DFT results

- α-cristobalite SiO2(101) slab with 4.9 single Si–OH groups per square nanometer of surface, reaction O-H* + AlH3(NMe3) → O-AlH2(NMe3)* + H2 (first ligand exchange), 1.63 nm² cell: transition-state theory on rev-vdW-DF2//r2SCAN+rVV10 (remark: r2SCAN+rVV10 missed its lab check on barriers) log10 of the rate of crossing the barrier in s⁻¹ (from the gas at 1 Torr, per free site, 100 °C) 3.3, log10 of the rate of crossing the barrier in s⁻¹ (from the gas at 1 Torr, per free site, 200 °C) 2.6, log10 of the rate of crossing the barrier in s⁻¹ (from the gas at 1 Torr, per free site, 300 °C) 2.2, log10 of the rate of crossing the barrier in s⁻¹ (from the gas at 1 Torr, per free site, 400 °C) 2.0, log10 of the rate constant of crossing the barrier in s⁻¹ (from the adsorbed state, 100 °C) 6.2, log10 of the rate constant of crossing the barrier in s⁻¹ (from the adsorbed state, 200 °C) 7.4
- Cl-covered Ge(001)-2×1, reaction Si2H6(g) + Cl* → SiH3* + SiH3Cl(g) (exchange with a surface group; the two bonds swap partners) at a surface Ge atom, 2.56 nm² cell: transition-state theory on HSE06-D3(BJ)//r2SCAN+rVV10 (remark: not checked against measurements) log10 of the rate of crossing the barrier in s⁻¹ (from the gas at 1 Torr, per free site, 300 °C) -13.0, log10 of the rate of crossing the barrier in s⁻¹ (from the gas at 1 Torr, per free site, 400 °C) -10.8, log10 of the rate of crossing the barrier in s⁻¹ (from the gas at 1 Torr, per free site, 500 °C) -9.2, log10 of the rate constant of crossing the barrier in s⁻¹ (from the adsorbed state, 300 °C) -5.3, log10 of the rate constant of crossing the barrier in s⁻¹ (from the adsorbed state, 400 °C) -2.9, log10 of the rate constant of crossing the barrier in s⁻¹ (from the adsorbed state, 500 °C) -1.0